DFT results

Q: What does HSE06 give for Sc2IrNi in Cmmm?
A: The computed energy band gap is 0.0 eV.

Task: estimate the evGW0@r2SCAN result for GeAs$_2$Te$_4$ in R$\bar{3}$m (+1.2% biaxial strain in the (0001) plane) (remark: doubtful).
Answer: computed energy band gap 0.4 eV

Q: What does PBEsol give for platinum dialuminide (PtAl$_2$) in Pnnm (on the lattice of PtSi2)?
A: The computed energy band gap is 0.0 eV.
In the lab, unstrained PtAl2 (Fm-3m) shows a band gap of 0 eV (a metal, no gap).

Task: estimate the PBEsol result for HfPdSi in P$\bar{6}$2m.
Answer: computed energy band gap 0.0 eV